DFT results

Formula, Space group, System, Theory, Remark, Formation energy [eV atom⁻¹]
Sn4Cd4SeSTe6, P-1, -, PBEsol, -, -0.3
Y₄SrSe₅, #166, -, PET-OMAD-S (machine-learned potential), -, -1.9
LaKBr₄, #123, -, PBEsol, -, -2.1
PtCo₂SiGe, #38, -, PBEsol, -, -0.2
Sr5CaAl4, P4/mmm, -, PET-OMat-S (machine-learned potential), -, -0.1
CdZn₂CuLa₃Si₂, #38, -, r²SCAN, -, -0.5
TaCaBa₂O₆, #12, -, OFR2, doubtful: it includes the strain energy of another functional's geometry, -2.9
SnCr₂CuO₆, #146, -, TPSS, doubtful: it includes the strain energy of another functional's geometry, -1.6
BaOsF6, R-3m, -, SevenNet-0 (machine-learned potential), -, -2.5
ZnLiCsS₂, #119, -, LDA, doubtful: it includes the strain energy of another functional's geometry, -1.3
In₂PtIrMg₄, #187, -, PBEsol, -, -0.4
InAlTe₃, #160, -, PET-OMat-S+D3(BJ) (machine-learned potential), -, -0.3
AgCoBa₂N₂, #47, -, r²SCAN, doubtful: it includes the strain energy of another functional's geometry, -0.4
YSc3Sb3Te, Immm, Immm order with 50% unlike pairs, PET-OMat-S (machine-learned potential), -, -1.0
ZnFr₄P₂, #166, -, HSE06, -, -0.3
MgHg2STe2, Cm, -, r²SCAN, -, -0.5